Calculated properties

crystal; space group; theory; result
BaAu2SnSe4; Ama2; r²SCAN+rVV10; "electrons per atom (filled shells, Sn 5p) 2.1; electrons per atom (filled shells, Se 4p) 4.7; band centre from the valence band top (filled shells, Se 4p) -3.45 eV"
PdAuF6; P-1; r2SCAN; "electrons per atom (filled shells, Pd 4d) 7.6; band centre from the valence band top (filled shells, Pd 4d) -3.93 eV; electrons per atom (filled shells, Au 5d) 9.1; band centre from the valence band top (filled shells, Au 5d) -2.35 eV; electrons per atom (filled shells, F 2p) 5.5; band centre from the valence band top (filled shells, F 2p) -3.83 eV"
Li2MnNpS4 (lithium manganese neptunium sulfide); P2/m, No. 10; r2SCAN; "electrons per atom (filled shells, Mn 3d) 5.3; band centre from the valence band top (filled shells, Mn 3d) -2.86 eV; electrons per atom (filled shells, Np 6d) 2.4; electrons per atom (filled shells, Np 5f) 3.9; band centre from the valence band top (filled shells, Np 5f) -1.21 eV; electrons per atom (filled shells, S 3p) 4.8"
CeGdAl2O6 (cerium gadolinium aluminum oxide); Imm2, No. 44; r²SCAN+U; "electrons per atom (filled shells, Gd 4f) 7.1; band centre from the valence band top (filled shells, Gd 4f) -5.34 eV; electrons per atom (filled shells, Al 3p) 0.6; band centre from the valence band top (filled shells, Al 3p) -6.47 eV; electrons per atom (filled shells, O 2p) 5.0; band centre from the valence band top (filled shells, O 2p) -4.77 eV"
NaPaPuS4; Imma; r²SCAN+rVV10; "electrons per atom (filled shells, S 3p) 4.6; band centre from the valence band top (filled shells, S 3p) -3.56 eV"
intermetallic Zr4MnGa3; Pmm2, No. 25; r2SCAN; "electrons per atom (filled shells, Ga 4p) 2.5; band centre from the Fermi level (filled shells, Ga 4p) -2.29 eV"
EuPt4In; F-43m; r2SCAN; "electrons per atom (filled shells, In 5s) 1.3; band centre from the Fermi level (filled shells, In 5s) -5.21 eV; electrons per atom (filled shells, In 5p) 1.6; band centre from the Fermi level (filled shells, In 5p) -4.05 eV"
intermetallic Sc3Ni2IrAl3; P-62m, No. 189; r2SCAN; "electrons per atom (filled shells, Al 3p) 2.4; band centre from the Fermi level (filled shells, Al 3p) -3.15 eV"
Rb3UF8; I4/mmm; r²SCAN+U; "electrons per atom (filled shells, F 2p) 5.6; band centre from the valence band top (filled shells, F 2p) -3.26 eV"
intermetallic ScRh4ZnAl2; P4/mmm, No. 123; r2SCAN; "electrons per atom (filled shells, Al 3p) 2.2; band centre from the Fermi level (filled shells, Al 3p) -3.65 eV"
intermetallic LaPt2Zn3; C2/m, No. 12; r2SCAN; "electrons per atom (filled shells, Zn 3d) 10; band centre from the Fermi level (filled shells, Zn 3d) -7.49 eV"
DyCoC (dysprosium cobalt carbide); P4_2/mmc, No. 131; r2SCAN; "electrons per atom (filled shells, Dy 5d) 2.1; electrons per atom (filled shells, Co 3d) 7.6; band centre from the Fermi level (filled shells, Co 3d) -2.54 eV; electrons per atom (filled shells, C 2p) 3.4; band centre from the Fermi level (filled shells, C 2p) -3.35 eV"
intermetallic Hf2Pd3Au; P4mm, No. 99; r2SCAN; "electrons per atom (filled shells, Hf 5d) 2.9; band centre from the Fermi level (filled shells, Hf 5d) -2.74 eV; electrons per atom (filled shells, Pd 4d) 9.2; band centre from the Fermi level (filled shells, Pd 4d) -3.25 eV; electrons per atom (filled shells, Au 5d) 9.5; band centre from the Fermi level (filled shells, Au 5d) -5.21 eV"
K2HgSnTe2Se2; Fmm2; r²SCAN+rVV10; "electrons per atom (filled shells, K 3p) 6.0; band centre from the valence band top (filled shells, K 3p) -13.65 eV; electrons per atom (filled shells, Hg 5d) 10; band centre from the valence band top (filled shells, Hg 5d) -6.27 eV; electrons per atom (filled shells, Sn 5s) 1.3; band centre from the valence band top (filled shells, Sn 5s) -7.58 eV"
intermetallic CsCdBi; P4/nmm, No. 129; r²SCAN+rVV10; "electrons per atom (filled shells, Cs 5p) 6.0; band centre from the Fermi level (filled shells, Cs 5p) -9.83 eV; electrons per atom (filled shells, Cd 4d) 10; band centre from the Fermi level (filled shells, Cd 4d) -8.91 eV; electrons per atom (filled shells, Bi 6s) 1.9; band centre from the Fermi level (filled shells, Bi 6s) -10.55 eV"
C13H13N5S; P-1, No. 2; r²SCAN+rVV10; "electrons per atom (filled shells, C 2p) 2.6; band centre from the valence band top (filled shells, C 2p) -5.15 eV; electrons per atom (filled shells, H 1s) 0.6; band centre from the valence band top (filled shells, H 1s) -6.28 eV; electrons per atom (filled shells, N 2p) 3.5; band centre from the valence band top (filled shells, N 2p) -4.31 eV"
MAX-phase Mo2GaC; -; r2SCAN; "electrons per atom (filled shells, Mo 4d) 5.2; band centre from the Fermi level (filled shells, Mo 4d) -3.53 eV; electrons per atom (filled shells, Ga 4s) 1.1; band centre from the Fermi level (filled shells, Ga 4s) -6.90 eV; electrons per atom (filled shells, Ga 4p) 2.1; band centre from the Fermi level (filled shells, Ga 4p) -3.67 eV"
antiperovskite Ni3InN; -; r2SCAN; "electrons per atom (filled shells, Ni 3d) 8.8; band centre from the Fermi level (filled shells, Ni 3d) -2.08 eV; electrons per atom (filled shells, In 5s) 1.2; band centre from the Fermi level (filled shells, In 5s) -7.26 eV; electrons per atom (filled shells, In 5p) 2.4; band centre from the Fermi level (filled shells, In 5p) -4.04 eV"
SrB2Se4; Cc, No. 9; r2SCAN; "electrons per atom (filled shells, B 2p) 2.4; electrons per atom (filled shells, Se 4p) 4.5; band centre from the valence band top (filled shells, Se 4p) -2.44 eV"
intermetallic Sc2InAl2; Cmmm, No. 65; r2SCAN; "electrons per atom (filled shells, Sc 3d) 1.9; band centre from the Fermi level (filled shells, Sc 3d) -1.45 eV; electrons per atom (filled shells, In 5s) 1.1; band centre from the Fermi level (filled shells, In 5s) -5.91 eV; electrons per atom (filled shells, In 5p) 2.4; band centre from the Fermi level (filled shells, In 5p) -2.56 eV"
intermetallic La2Co; R-3m, No. 166; r2SCAN; "electrons per atom (filled shells, La 5d) 2.3; band centre from the Fermi level (filled shells, La 5d) -1.57 eV; electrons per atom (filled shells, La 4f) 0.2; band centre from the Fermi level (filled shells, La 4f) -1.35 eV; electrons per atom (filled shells, Co 3d) 8.0; band centre from the Fermi level (filled shells, Co 3d) -1.57 eV"
La2Zn4InSi3 (lanthanum zinc indium silicide); P-4m2, No. 115; r2SCAN; "electrons per atom (filled shells, In 5s) 1.3; band centre from the Fermi level (filled shells, In 5s) -6.32 eV; electrons per atom (filled shells, In 5p) 2.5; band centre from the Fermi level (filled shells, In 5p) -3.72 eV; electrons per atom (filled shells, Si 3p) 3.5; band centre from the Fermi level (filled shells, Si 3p) -3.53 eV"
Rb2Cu2Mo3O12; C2/c; r²SCAN+U; "electrons per atom (filled shells, Rb 4p) 6.0; band centre from the valence band top (filled shells, Rb 4p) -8.29 eV; electrons per atom (filled shells, Cu 3d) 9.1; band centre from the valence band top (filled shells, Cu 3d) -3.09 eV; electrons per atom (filled shells, Mo 4d) 3.4; band centre from the valence band top (filled shells, Mo 4d) -3.67 eV"
intermetallic Zr2MnFe3; R-3m, No. 166; r2SCAN; "electrons per atom (filled shells, Zr 4d) 3.2; band centre from the Fermi level (filled shells, Zr 4d) -2.16 eV; electrons per atom (filled shells, Mn 3d) 5.8; band centre from the Fermi level (filled shells, Mn 3d) -2.09 eV; electrons per atom (filled shells, Fe 3d) 6.8; band centre from the Fermi level (filled shells, Fe 3d) -2.33 eV"